Task: estimate the r2SCAN+rVV10 result for TaPtS₅ [Cmcm].
Answer: compression modulus 49 GPa

Q: What does DFT-r2SCAN give for SrPtAuAl₅ [Imm2]?
A: The real permittivity ε′ at 633 nm is 3.5 and the imaginary part of the relative permittivity at 633 nm is 21.

Task: estimate the r2SCAN+rVV10 result for TlLaSn₂Cl₈ [P1̄].
Answer: EFG tensor eigenvalue Vzz for Tl -9.07 ×10²¹ V/m², Tl quadrupolar asymmetry parameter ηQ 0.28, EFG tensor eigenvalue Vzz for La -5.85 ×10²¹ V/m², La quadrupolar asymmetry parameter ηQ 0.10, magnitude of e²qQ/h at the La site 29.1 MHz and highest-frequency La NQR line 6.24 MHz

Q: What does r2SCAN+U give for Pb2TiVO6 [I4mm]?
A: The magnetic moment per atom is 0.00 μB/atom.

Task: estimate the r2SCAN+U result for rhombohedral CoZrF₆.
Answer: Zr–F nearest-neighbor distance 2.02 angstrom and Co–F nearest-neighbor distance 2.03 angstrom

Task: estimate the DFT-r2SCAN result for Nb2V4W5 [P-1].
Answer: partial DOS of Nb 4d states at EF per eV and Nb atom 0.65, partial DOS of V 3d states at EF per eV and V atom 1.21 and partial DOS of W 5d states at EF per eV and W atom 0.42

Task: estimate the DFT-r2SCAN result for Ca₂NiCu₂ [Immm].
Answer: nearest-neighbour Cu–Cu distance 2.43 angstrom, Ni–Cu nearest-neighbor distance 2.47 angstrom and Ca–Ni nearest-neighbor distance 3.01 angstrom

Q: What does r2SCAN+rVV10 give for La4Bi3Sb [P2/c]?
A: The ρλ along the worst axis is 230 ×10⁻¹⁶ Ω m².

Task: estimate the r2SCAN+rVV10 result for PtAu₂Bi₆ [P3̄1m].
Answer: formation enthalpy -0.03 eV atom⁻¹

Q: What does r2SCAN shifted to the HSE06 gap give for Rb₃TcN₃ [P2₁/c]?
A: The static refractive index n(0) is 2.17, the ion-clamped dielectric constant is 4.73, the real refractive index (589 nm) is 2.35, the static electronic birefringence is 0.381, the double refraction for 589 nm light is 0.543 and the energy at which direct absorption first reaches 1 per micrometre is 2.46 eV.

Task: estimate the DFT-r2SCAN result for Pd2ZnAl2 [P4/mbm].
Answer: plasma energy 5.37 eV, square root of the mean-square Fermi velocity 9.92 ×10⁵ m/s, ρλ 17.6 ×10⁻¹⁶ Ω m², minimum unscreened plasma frequency 5.29 eV, maximum plasma energy ħω_p 5.53 eV and product of resistivity and electron mean free path along the most favourable axis 15.2 ×10⁻¹⁶ Ω m²

Q: What does DFT-r2SCAN give for FePa₄O₁₀ [I4/m]?
A: The saturation magnetization is 0.060 T and the electron spin polarisation at εF is 75 %.